InGaAl₂Sb₄ [P1], Cm order with 54% unlike pairs
functional: revTPSS
remark: doubtful: it includes the strain energy of another functional's geometry
energy measured from that of the Cm ordering with an unlike-pair fraction of 46%: 1.799 meV/atom